- TaZrMo2P4 (Pmm2): DFT-HSE06 bulk modulus B0 205 GPa
- Ag4SiGeSe6 (Cm): PET-OMat-S (machine-learned potential) bulk modulus B0 46 GPa
- V2SbS (R3m): DFT-PBEsol bulk modulus B0 135 GPa
- CsNa2As (Fm-3m): PET-OMAD-S (machine-learned potential) bulk modulus B0 20 GPa